Calculated properties

Task: estimate the DFT (r2SCAN) result for orthorhombic Th2Ir5B4 (space group Fmmm).
Answer: D_calc 15.46 g/cm^3, signed distance to the hull of all other phases (positive above) 27 meV atom⁻¹, cohesive energy 7.33 eV/atom and electronic DOS g(EF) 0.26 per eV per atom

Q: What does DFT (r2SCAN) give for orthorhombic Ho2Pd2Pb (space group Cmmm)?
A: The D_calc is 11.12 g/cm^3, the signed distance to the hull of all other phases (positive above) is 29 meV atom⁻¹ and the electronic DOS g(EF) is 0.43 per eV per atom.

Task: estimate the DFT (r2SCAN) result for orthorhombic Rb2C2O4 (space group Pbam).
Answer: D_calc 3.35 g/cm^3, signed distance to the hull of all other phases (positive above) 29 meV atom⁻¹ and cohesive energy 5.18 eV/atom

Q: What does r2SCAN+U give for triclinic Ca8La8Fe8Sn7RuO48 (space group P1)?
A: The D_calc is 6.01 g/cm^3 and the signed distance to the hull of all other phases (positive above) is 30 meV atom⁻¹.